{"compound": "HgZn2BeTe4", "space_group": "P-42m", "method": "r²SCAN+rVV10", "bulk modulus [GPa]": 52}